Task: estimate the MACE-MPA-0 (machine-learned potential) result for Co2Rh4Ni5 [P-1].
Answer: volume per atom 12 A^3/atom

Q: What does r²SCAN give for MnCoPt4Ni8 [P-1]?
A: The volume per atom is 12 A^3/atom.

Q: What does PET-OMat-S (machine-learned potential) give for Mg2Pd [I4/mcm, no. 140]?
A: The volume per atom is 19 A^3/atom.

Task: estimate the PBEsol result for HfGeSe4 [I41/a, no. 88].
Answer: volume per atom 22 A^3/atom

Task: estimate the LDA result for PuOsB4 [Cmmm, no. 65] (remark: not the ground state).
Answer: volume per atom 10 A^3/atom

Q: What does rVV10 give for ScSbSe2Te [Cm, no. 8]?
A: The volume per atom is 28 A^3/atom.

Task: estimate the r²SCAN result for Ba2SrLaRuZnO8 [Amm2, no. 38].
Answer: volume per atom 15 A^3/atom

Q: What does PBEsol give for SrZnSi [P63/mmc, no. 194]?
A: The volume per atom is 23 A^3/atom.

Q: What does r²SCAN give for ScRhAu2 [I4/mmm, no. 139]?
A: The volume per atom is 17 A^3/atom.

Task: estimate the Stillinger-Weber (force field) result for ordered ZnSe0.5S0.25Te0.25 [I-42m, no. 121].
Answer: volume per atom 24 A^3/atom

Task: estimate the r²SCAN result for Ag12In3Au [Fmm2, no. 42].
Answer: volume per atom 18 A^3/atom

Q: What does r²SCAN give for Cs8Ag3AuBi4 [C2/m, no. 12]?
A: The volume per atom is 44 A^3/atom.